Simulation summary

amorphous indium gallium oxide with an atomic In:Ga ratio of 1:2, O atom (of a hydroxyl; neighbours Ga at 1.90 Å (which has 4 O), Ga at 2.15 Å (6 O), In at 2.59 Å (5 O); H at 0.986 Å; 0.99 Å from the defect) at interstitial H (charge +1; as a hydroxyl; nearest metals Ga at 2.3 Å, Ga at 2.7 Å, In at 2.7 Å, Ga at 2.8 Å and Ga at 2.9 Å); HSE06 on r²SCAN geometries (remark: such values missed their lab check; a learned potential made the glass; includes a lasting rearrangement of the glass); quadrupole coupling C_Q of ¹⁷O 5.92 MHz; field-gradient asymmetry η 0.64
Mo (Im-3m), N-P pair (interstitial N and P on Mo's site), 108-site supercell, 2.84 Å apart, sharing no host neighbours, N beside 5 Mo; PBEsol on rescaled r²SCAN geometries (remark: not checked against measurements; the interaction reaches far, so further shells and periodic images may matter; may not be converged with the k-mesh); binding energy (positive if they attract) -0.024 eV